Simulation summary

At the HSE06 level, CaHgO2 in R-3m, #166 shows a calculated bandgap of 3.81 eV. According to r²SCAN+rVV10, MgBi2 in R-3m, #166 has an enthalpy of formation of -0.10 eV atom⁻¹. According to r²SCAN, Sr2DyTaO6 in P21/c has a bulk modulus B of 152 GPa. According to r²SCANh, LiGa2PS2 in Cmc21 has an ε(0) of 8.1.